Calculated properties

AlNbC₂ (R3̄m, rhombohedral) by HSE06 → computed band gap 0.00 eV
Zn₃SSe₂ (I4̄m2, tetragonal) by PBEsol → computed band gap 1.44 eV
Cs₂MgCdSbAs (I2₁2₁2₁, orthorhombic) by M06-2X → computed band gap 2.94 eV
AgCd₂AlO₄ (I4̄2m, tetragonal), (100) surface, 7.6 Å film by LDA → computed band gap 0.27 eV